Computed values

PtYbGe(001) surface (space group Pnma), 11.2 Å film
functional: DFT (PBEsol)
density of states within about 0.2 eV of the Fermi energy: 2.163 states/eV per atom

Pt2B(010) surface (space group Fddd), 10.7 Å film
functional: HSE06 hybrid DFT
density of states within about 0.2 eV of the Fermi energy: 0.261 states/eV per atom

Pt5Y4Ca (space group P4/mmm)
functional: r2SCAN meta-GGA
density of states within about 0.2 eV of the Fermi energy: 0.459 states/eV per atom

SnTaTi2 (space group P4/mmm)
functional: r2SCAN meta-GGA
density of states within about 0.2 eV of the Fermi energy: 0.636 states/eV per atom
mean carrier speed at the Fermi energy: 3.864 10⁵ m/s

CuAu5, (010)-oriented slab, about 8 Å thick ({11-20} on the underlying hexagonal axes), with Ag for the outermost Au
functional: r2SCAN meta-GGA
remark: doubtful
density of states within about 0.2 eV of the Fermi energy: 0.364 states/eV per atom

Sn2InY2(100) surface (space group P4/mbm), 11.6 Å film
functional: DFT-LDA
remark: doubtful
density of states within about 0.2 eV of the Fermi energy: 0.497 states/eV per atom

K2CuO2, (110) film, about 11 Å thick (on the ordered crystal's own axes), with Hg for the outermost Cu
functional: DFT (PBEsol)
density of states within about 0.2 eV of the Fermi energy: 0.490 states/eV per atom
spin polarization near the Fermi level: -98.88 %
maximum local spin moment: 0.384 μ_B

AlY3Se2(001) surface (space group Immm), 12.7 Å film
functional: BLYP
density of states within about 0.2 eV of the Fermi energy: 0.234 states/eV per atom

AlTi (space group I41/amd)
functional: OFR2
density of states within about 0.2 eV of the Fermi energy: 0.544 states/eV per atom
mean carrier speed at the Fermi energy: 2.828 10⁵ m/s

Zn2SnSb2(100) surface (space group I4cm), 4.2 Å film
functional: r2SCAN meta-GGA
remark: doubtful
density of states within about 0.2 eV of the Fermi energy: 0.408 states/eV per atom

Ga2CuTe4, (101)-oriented slab, about 10 Å thick (on the ordered crystal's own axes), with Se for the outermost Te
functional: AM05
density of states within about 0.2 eV of the Fermi energy: 0.576 states/eV per atom

Sr2CaAg3 (space group P-3m1), (11-20) surface, 8.0 Å film
functional: HSE06 hybrid DFT
density of states within about 0.2 eV of the Fermi energy: 0.602 states/eV per atom

Bi2Sn2Au3(110) surface (space group C2/m), 12.1 Å film
functional: r2SCAN meta-GGA
density of states within about 0.2 eV of the Fermi energy: 0.420 states/eV per atom

Ta7V6 (space group R-3m), (10-11) surface, 4.3 Å film
functional: r2SCAN+rVV10
density of states within about 0.2 eV of the Fermi energy: 1.503 states/eV per atom

MoTa3 (space group Imma)
functional: r2SCAN meta-GGA
density of states within about 0.2 eV of the Fermi energy: 0.980 states/eV per atom

Ti2CoNi2Si4 (space group P3m1)
functional: BEEF-vdW
density of states within about 0.2 eV of the Fermi energy: 0.325 states/eV per atom

InGa4Bi (space group P6/mmm), (11-20) surface, 9.5 Å film
functional: HSE06 hybrid DFT
remark: doubtful
density of states within about 0.2 eV of the Fermi energy: 0.304 states/eV per atom

RhIr2(101) surface (space group P4/mmm), 10.5 Å film
functional: rev-vdW-DF2
density of states within about 0.2 eV of the Fermi energy: 1.191 states/eV per atom

Ba3Ag2Sn2, (001) film, about 8 Å thick (on the ordered crystal's own axes)
functional: rMS-RPBEl
density of states within about 0.2 eV of the Fermi energy: 0.826 states/eV per atom

IrTiGe(11-20) surface (space group P-6m2), 6.4 Å film
functional: HSE06 hybrid DFT
density of states within about 0.2 eV of the Fermi energy: 0.477 states/eV per atom

SrIrZn2 (space group R-3m)
functional: r2SCAN+rVV10
density of states within about 0.2 eV of the Fermi energy: 0.546 states/eV per atom
mean carrier speed at the Fermi energy: 4.404 10⁵ m/s

LaIrIn2 (space group Cmcm)
functional: r2SCAN meta-GGA
density of states within about 0.2 eV of the Fermi energy: 0.486 states/eV per atom

Ga2Mn2Si(10-10) surface (space group P-3m1), 10.4 Å film
functional: HSE06 hybrid DFT
density of states within about 0.2 eV of the Fermi energy: 0.278 states/eV per atom
spin polarization near the Fermi level: -1.00 %
maximum local spin moment: 4.040 μ_B

BiIr2O6 (space group P-31m)
functional: DFT (PBEsol)
remark: not the ground state
density of states within about 0.2 eV of the Fermi energy: 0.636 states/eV per atom
spin polarization near the Fermi level: -24.49 %
Hill shear modulus: 55.72 GPa
isotropic Young's modulus in the Voigt–Reuss–Hill (VRH) scheme: 147.4 GPa
elastic stiffness c11: 258.8 GPa
elastic stiffness c12: 147.6 GPa